Simulation summary

Formula	Symmetry	Method	Atomic volume [Å³ per atom]
MgCd5STe5	Pmm2, No. 25	PBEsol	32.1